First-principles data

compound, method, remark, result
MAX-phase Ti2GaN(0001)/tetragonal MgSiAs2(100) stack, r2SCAN+rVV10, this method failed a lab check: work of separation, work of separation W_sep 3.46 J/m2
P3m1 CuScS2(11-20) on F-43m BAs(111)B, r2SCAN+rVV10, -, work of separation W_sep 1.02 J/m2; shortest nearest-neighbour distance across the interface 1.79 Å; interface dipole potential -0.112 eV
orthorhombic Ni2Si(100)/orthorhombic SrH2(100) stack, r2SCAN+rVV10, this method failed a lab check: work of separation, work of separation W_sep 2.49 J/m2
Im-3m Ta(110) on P21/c Ca3WO6(10-1), r2SCAN+rVV10, this method failed a lab check: work of separation, work of separation W_sep 2.53 J/m2